DFT results

C5H5Cl3Ti in P2_1/m, P = 0.5 GPa by r2SCAN (remark: doubtful) → electron effective mass 4.25 mₑ
Zn2In2GaGe in P1, -0.8% biaxial strain in the (001) plane by PET-MAD-S 1.6 (machine-learned potential) (remark: doubtful) → E_strain 0.713 meV atom⁻¹, average in-plane stress (tensile positive) -0.677 GPa
C2Cl4N3P in Cmcm by HISS → calculated smallest direct gap 5.380 eV
CoPt6Fe5 in Cmmm by PET-OMat-S (machine-learned potential) → compression modulus 194 GPa
Au6Pt5 in Immm by PBEsol → formation energy per atom 0.14 eV per atom
Cs2AgBiCl6 double perovskite in Fm-3m, -0.75% biaxial strain in the (001) plane by LDA → calculated smallest direct gap 2.647 eV
CSe2 in P4_2/mnm, P = 4 GPa by rVV10 (remark: doubtful) → hole conductivity effective mass (directional harmonic mean) 0.480 mₑ
BaSrZnP2 in Cmc2_1 by PBE0 → calculated smallest direct gap 2.072 eV